First-principles data

## tetragonal indium monoantimonide (InSb) (space group P4/mmm, tetragonal)
DFT (PBEsol) results
DOS within ~0.2 eV of E_F: 0.552 states/eV per atom